First-principles data

* trigonal ordered Mg0.25Cd0.75O (space group P3m1, #156), uniaxial strain ε = +0.5% along [0001]: LDA average volume per atom 14.7 Å3/atom